{"formula": "C18H30O24Zn3", "sg": "C2", "xc": "r2SCAN+rVV10", "gap slope with pressure [meV/GPa]": -87.8, "theoretical gap slope with log volume [eV]": 2.92, "theoretical least direct gap slope with log volume [eV]": 2.60, "hydrostatic bulk modulus [GPa]": 33.3}
{"formula": "Ba2Zn5Al3", "sg": "P-4m2", "xc": "r2SCAN", "interband ε2 (3 eV)": 13, "interband ε2 (5 eV)": 4.3}
{"formula": "TaInRa2O6", "sg": "Fm-3m", "xc": "r2SCAN", "volume [Å³ per atom]": 14.8}
{"formula": "Sc3PdAl12", "sg": "P4/mmm", "xc": "r2SCAN", "shear modulus [GPa]": 72.4, "Young's modulus [GPa]": 175, "Poisson ratio": 0.21, "density [g/cm³]": 3.54, "hydrostatic bulk modulus [GPa]": 99.4, "universal anisotropy index": 0.01}
{"formula": "Ba3Ta2S8", "sg": "R-3m", "xc": "r2SCAN+rVV10", "mean Bader basin volume (Ba) [Å³]": 27.4, "mean Bader basin volume (Ta) [Å³]": 14.2, "mean Bader basin volume (S) [Å³]": 31.3}
{"formula": "AlNi6Si", "sg": "P4/mmm", "xc": "r2SCAN", "states at the Fermi level [per eV per atom]": 0.63}
{"formula": "Y12Mn5C15", "sg": "P-62m", "xc": "r2SCAN", "electrons per atom (filled shells, Y 4d)": 1.9, "band centre from the Fermi level (filled shells, Y 4d) [eV]": -3.13, "electrons per atom (filled shells, Mn 3d)": 5.7, "band centre from the Fermi level (filled shells, Mn 3d) [eV]": -2.65, "electrons per atom (filled shells, C 2p)": 3.3, "band centre from the Fermi level (filled shells, C 2p) [eV]": -3.56}
{"formula": "ZnRhRuTi", "sg": "F-43m", "xc": "r2SCAN", "plasma frequency [eV]": 4.87, "rms Fermi velocity [×10⁵ m/s]": 4.24, "resistivity times mean free path [×10⁻¹⁶ Ω m²]": 9.63}